First-principles data

a model fitted to full electron-phonon transport (PBEsol, on bands fitted to HSE06's) run on NaZnP (P4/nmm, no. 129) finished: peak directionally averaged thermoelectric power factor for electrons, predicted by a model fit to full matrix elements = 5.3 μW/(cm K²)
a model fitted to full electron-phonon transport (PBEsol, on bands fitted to HSE06's, with spin-orbit coupling) run on FeSi-type RuSi (P213, no. 198) finished: peak directionally averaged thermoelectric power factor for electrons, predicted by a model fit to full matrix elements = 37 μW/(cm K²)
a model fitted to full electron-phonon transport (PBEsol, on bands fitted to HSE06's) run on CdBeS2 (I-42d, no. 122), carriers: electrons finished: peak directionally averaged thermoelectric power factor for electrons, predicted by a model fit to full matrix elements = 4.2 μW/(cm K²)
a model fitted to full electron-phonon transport (PBEsol, on bands fitted to HSE06's) run on Zn3BeO4 (I-42m, no. 121) finished: peak directionally averaged thermoelectric power factor for electrons, predicted by a model fit to full matrix elements = 4.6 μW/(cm K²)
a model fitted to full electron-phonon transport (PBEsol, on bands fitted to HSE06's) run on BaSn3O4 (P-62c, no. 190) finished: peak directionally averaged thermoelectric power factor for electrons, predicted by a model fit to full matrix elements = 2.6 μW/(cm K²)
a model fitted to full electron-phonon transport (PBEsol, on bands fitted to HSE06's) run on BeAl2SiN4 (I-42m, no. 121) finished: peak directionally averaged thermoelectric power factor for electrons, predicted by a model fit to full matrix elements = 22 μW/(cm K²)
a model fitted to full electron-phonon transport (PBEsol, on bands fitted to HSE06's) run on ordered CdSe0.5S0.5 (I-42d, no. 122), carriers: both finished: peak directionally averaged thermoelectric power factor for electrons, predicted by a model fit to full matrix elements = 4.7 μW/(cm K²)
a model fitted to full electron-phonon transport (PBEsol, on bands fitted to HSE06's) run on chalcopyrite AgAlS2 finished: peak directionally averaged thermoelectric power factor for electrons, predicted by a model fit to full matrix elements = 5.0 μW/(cm K²)
a model fitted to full electron-phonon transport (PBEsol, on bands fitted to HSE06's) run on ordered Mg0.2Cd0.8S (I-4, no. 82) finished: peak directionally averaged thermoelectric power factor for electrons, predicted by a model fit to full matrix elements = 3.5 μW/(cm K²)
a model fitted to full electron-phonon transport (PBEsol, on bands fitted to HSE06's) run on LiBeP (P4/nmm, no. 129) finished: peak directionally averaged thermoelectric power factor for electrons, predicted by a model fit to full matrix elements = 7.3 μW/(cm K²)
a model fitted to full electron-phonon transport (PBEsol, on bands fitted to HSE06's, with spin-orbit coupling) run on AgCuAl2Te4 (I-4, no. 82) finished: peak directionally averaged thermoelectric power factor for electrons, predicted by a model fit to full matrix elements = 12 μW/(cm K²)
a model fitted to full electron-phonon transport (PBEsol, on bands fitted to HSE06's, with spin-orbit coupling) run on Li2WS4 (P-42m, no. 111) finished: peak directionally averaged thermoelectric power factor for electrons, predicted by a model fit to full matrix elements = 5.3 μW/(cm K²)
a model fitted to full electron-phonon transport (PBEsol, on bands fitted to HSE06's) run on K2NaAlAs2 (Ibam, no. 72) finished: peak directionally averaged thermoelectric power factor for electrons, predicted by a model fit to full matrix elements = 3.8 μW/(cm K²)
a model fitted to full electron-phonon transport (PBEsol, on bands fitted to HSE06's) run on MgAl2GeN4 (Pmn21, no. 31), carriers: electrons finished: peak directionally averaged thermoelectric power factor for electrons, predicted by a model fit to full matrix elements = 14 μW/(cm K²)
a model fitted to full electron-phonon transport (PBEsol, on bands fitted to HSE06's) run on Zn4OS3 (P-43m, no. 215) finished: peak directionally averaged thermoelectric power factor for electrons, predicted by a model fit to full matrix elements = 4.4 μW/(cm K²)
a model fitted to full electron-phonon transport (PBEsol, on bands fitted to HSE06's) run on zincblende ZnSe (F-43m, no. 216) finished: peak directionally averaged thermoelectric power factor for electrons, predicted by a model fit to full matrix elements = 5.3 μW/(cm K²)
a model fitted to full electron-phonon transport (PBEsol, on bands fitted to HSE06's, with spin-orbit coupling) run on defect chalcopyrite CdAl2Te4 (I-4) finished: peak directionally averaged thermoelectric power factor for electrons, predicted by a model fit to full matrix elements = 7.9 μW/(cm K²)
a model fitted to full electron-phonon transport (PBEsol, on bands fitted to HSE06's, with spin-orbit coupling) run on CdSiP2 (I-42d) finished: peak directionally averaged thermoelectric power factor for electrons, predicted by a model fit to full matrix elements = 14 μW/(cm K²)
a model fitted to full electron-phonon transport (PBEsol, on bands fitted to HSE06's) run on Cu2InBS4 (I-4) finished: peak directionally averaged thermoelectric power factor for electrons, predicted by a model fit to full matrix elements = 7.9 μW/(cm K²)
a model fitted to full electron-phonon transport (PBEsol, on bands fitted to HSE06's, with spin-orbit coupling) run on BaO3 (Aea2, no. 41) finished: peak directionally averaged thermoelectric power factor for electrons, predicted by a model fit to full matrix elements = 1.1 μW/(cm K²)
a model fitted to full electron-phonon transport (PBEsol, on bands fitted to HSE06's) run on CaBi2O6 (P-31m, no. 162) finished: peak directionally averaged thermoelectric power factor for electrons, predicted by a model fit to full matrix elements = 3.1 μW/(cm K²)
a model fitted to full electron-phonon transport (PBEsol, on bands fitted to HSE06's) run on K2NaAs (P63/mmc) finished: peak directionally averaged thermoelectric power factor for electrons, predicted by a model fit to full matrix elements = 8.7 μW/(cm K²)
a model fitted to full electron-phonon transport (PBEsol, on bands fitted to HSE06's) run on CdSc2S4 (Fd-3m), carriers: electrons finished: peak directionally averaged thermoelectric power factor for electrons, predicted by a model fit to full matrix elements = 3.4 μW/(cm K²)
a model fitted to full electron-phonon transport (PBEsol, on bands fitted to HSE06's) run on GaAlS3 (Cc, no. 9) finished: peak directionally averaged thermoelectric power factor for electrons, predicted by a model fit to full matrix elements = 3.2 μW/(cm K²)